Computed values

According to r2SCAN on r2SCAN+rVV10 geometries, a surface W atom (bonded to H and 10 W, and to N of the adsorbate; 0.1 Å above the adsorbate-free surface's top heavy atom) beside the adsorbed product of the step aniline → NHPh* + H* (aniline dissociates at a bond to H) on clean W(110) surface (coverage = 0.88/nm2) (remark: the product may have lower forms) has an initial-state Bader charge of W (no core hole) of 0.34 e and a net Bader charge of the core-ionized tungsten atom, core-hole charge included of -0.22 e.